Simulation summary

AM05 run on CaPt2B2C [I4/mmm] (remark: doubtful: it includes the strain energy of another functional's geometry) finished: energy of formation = -0.5 eV/atom
HSE run on Cd2HgZn2Se5 [R3m] finished: energy of formation = -0.7 eV/atom
r2SCAN+D3(BJ) run on NbTeSe4 [C2/c] finished: energy of formation = -0.4 eV/atom
HSE run on CsNaS [P-6m2] finished: energy of formation = -1.1 eV/atom